Simulation summary

Compound	Symmetry	System	Theory	Remark	Result
interstitial H in amorphous In-Ga-Zn-O with an In:Ga:Zn atomic ratio of 4:1:1	-	174-atom sample no. 5	r²SCAN + transition-state theory	a learned potential made the glass; the activation energy is too high, to judge by measurements	log₁₀(D / cm² s⁻¹) in charge state +1 at 100 °C -20.0; log₁₀(D / cm² s⁻¹) in charge state +1 at 200 °C -16.2; log₁₀(D / cm² s⁻¹) in charge state +1 at 300 °C -13.7; log₁₀(D / cm² s⁻¹) in charge state +1 at 400 °C -12.0
free pair of neutral indium and bismuth atoms	-	lowest electronic state found	scalar-relativistic r²SCAN	-	splitting between the two lowest-energy electron configurations found (R = 0.4 Å) 0.08 eV; splitting between the two lowest-energy electron configurations found (R = 0.45 Å) 0.09 eV; splitting between the two lowest-energy electron configurations found (R = 0.5 Å) 0.55 eV; splitting between the two lowest-energy electron configurations found (R = 0.7 Å) 0.38 eV; splitting between the two lowest-energy electron configurations found (R = 0.8 Å) 0.30 eV; splitting between the two lowest-energy electron configurations found (R = 0.9 Å) 0.56 eV
InN	P63mc	P on N's site at the I2 stacking fault on (0001), charge 0	r2SCAN meta-GGA	-	Bader charge of P at the site nearest the fault plane -1.07 e; nearest-neighbour distance of P at the site closest to the fault plane 2.437 Å; Bader charge on P in the bulk-like region far from the fault -1.10 e; P nearest-neighbour distance far from the fault plane 2.435 Å; V_rel (far from the fault) 15.9 Å³
bare Mo(110) slab	-	reaction Mo(NtBu)2(NMe2)2 → Mo(NtBu)(NMe2)2* + NtBu* (Mo(NtBu)2(NMe2)2 = bis(tert-butylimido)bis(dimethylamido)molybdenum) at a full inhibitor layer of butanal (bound by butanal → C4H7O* + ½ H2; 5.9 per nm²), 1.54 nm² cell, gas at 10 Pa	transition-state theory on rev-vdW-DF2//r²SCAN+rVV10	not checked against measurements; a structure isn't fully relaxed; a surface atom is drawn up, over an unknown barrier; from a constrained structure, not a true saddle; its electronic state is in doubt; the final products' energy is unknown; the inhibitors move aside, over an unknown barrier; with estimated vibrations	log₁₀ of the net reaction rate per surface site (s⁻¹) at 150 °C, side reactions ignored -74.5; log₁₀ of the net reaction rate per surface site (s⁻¹) at 250 °C, side reactions ignored -61.5; log₁₀ of the net reaction rate per surface site (s⁻¹) at 350 °C, side reactions ignored -52.6
Rh2Si	Pnma	off-center N on the Si site	DFT (PBEsol)	not checked against measurements	E_f − E_f,min for N sites, Rh-rich limit bounded by zero native defect formation energy 0.00 eV; E_f − E_f,min for N sites, Si-rich limit bounded by zero native defect formation energy 1.64 eV; ΔE_f relative to the most stable N site (midpoint chemical potentials) 0.26 eV
a-InGaZnO4 (low density, 5.24 g/cc)	-	O atom (bonded to 1 In, 1 Ga and 1 Zn at 1.86 to 2.09 Å), defect-free, quenched sample 5	HSE06 on r²SCAN geometries	such values missed their lab check; a learned potential made the glass	C_Q (e²qQ/h) of ¹⁷O 6.14 MHz
dissociation of adsorbed CHCHC(CHC)CHCH into adsorbed CHCHC(CHC)CHC and H on Ni(111)	-	-	harmonic transition-state theory on optB88-vdW//rev-vdW-DF2	the same calculation in rev-vdW-DF2 missed its lab check on barriers	log10 of the forward rate constant in s⁻¹ at 200 °C 7.6; log10 of the forward rate constant in s⁻¹ at 300 °C 8.6; log10 of the forward rate constant in s⁻¹ at 400 °C 9.3; base-10 logarithm of the per-site reverse rate constant in s⁻¹ at 300 °C and unit coverages 7.9
4-layer stack of H-MoTe2 in AbA BcB CbC BcB stacking	-	sites lettered from the bottom, anions in capitals	rev-vdW-DF2	not checked against measurements	valence-band maximum (VBM) vs. vacuum above the slab -4.991 eV; conduction-band minimum (CBM) measured from the upper-surface vacuum level -4.182 eV
the reaction COH* → OH* + C* on Ru(10-15)	-	-	RPBE//rev-vdW-DF2	not checked against measurements	reaction energy relative to isolated adsorbed species, without coadsorbate interactions -0.93 eV
organosilicate glass (SiCOH) with CH2 as a quarter of its bridges (modelled as Si32C16O48H32)	-	reaction Si-O + H2 → Si-H + H-O of one molecule with one Si-O bond, at one 1.62 Å bond picked for a low product, with the attacked Si bonded to 4 O, and the leaving O to 2 Si at an angle of 162° to the bond	PBE0-D3(BJ) on r²SCAN+rVV10 geometries	the glass is a bond-switching model	calculated band gap at Γ of the host cell before the molecule is added 7.01 eV; calculated zone-center band gap of the supercell with the intact molecule next to the reaction site 7.06 eV; calculated Γ-point band gap of the cell at the transition state 7.06 eV; calculated zone-centre energy gap of the cell at the product geometry 7.06 eV
gaseous SiCl4	-	10 Pa in 100 Pa of N2	unimolecular rate theory on r²SCAN-D4//PBE0-D3(BJ)	the same calculation in ωB97M-V missed its lab check on main-group rates	log₁₀ k_uni,tot (s⁻¹), upper bound for one-step decomposition at T = 100 °C -44.3; log₁₀ k_uni,tot (s⁻¹), upper bound for one-step decomposition at T = 200 °C -31.6; log₁₀ k_uni,tot (s⁻¹), upper bound for one-step decomposition at T = 300 °C -23.5; log₁₀ k_uni,tot (s⁻¹), upper bound for one-step decomposition at T = 400 °C -17.9
non-crystalline In-Zn oxide of metal composition In:Zn = 1:3	-	O atom (bonded to 1 In and 3 Zn; to 1 In and 2 Zn without the defect; 2.52 Å from the defect) at interstitial H (charge -1; as H on metal; nearest metals Zn at 1.7 Å, Zn at 1.7 Å, Zn at 2.6 Å, In at 3.0 Å and Zn at 3.1 Å)	LAK on r²SCAN geometries	such values missed their lab check; a learned potential made the glass; usually not the lowest form at this charge; includes a lasting rearrangement of the glass	C_Q (e²qQ/h) of ¹⁷O -3.84 MHz